Calculated properties

When an ordered monolayer of the phosphonic acid C2H7O3P (R-PO(OH)2 → RPO3H* + H*, R = ethyl, H* on a surface anion) on bare rutile TiO2(110) (2.61 molecules per nm², 1 per cell) is calculated with BEEF-vdW on rev-vdW-DF2 geometries (remark: this kind of calculation missed its lab check; sensitive to the slab's thickness; such changes were mostly too negative), the vacuum level shift ΔE_vac on coating, excluding band bending is -1.37 eV.